Calculated properties

ZrTiV2N2 (#6) | r2SCAN-L | density of states within about 0.2 eV of the Fermi level: 0.544 states/eV per atom
BaMnAs (#129) | HSE06+D3(BJ) (remark: doubtful: it relaxed to a cell whose proportions differ from the given one's by over 8%) | density of states within about 0.2 eV of the Fermi level: 0.145 states/eV per atom | spin polarisation near the Fermi level: -83.37 % | largest spin moment on one atom: 4.350 μB
Mg3PtPd2 (#123) | MS-PBEl (remark: doubtful) | density of states within about 0.2 eV of the Fermi level: 0.208 states/eV per atom
IrPt3Rh4 (#166), at 1.5 gigapascals | r2SCAN+SOC | density of states within about 0.2 eV of the Fermi level: 1.421 states/eV per atom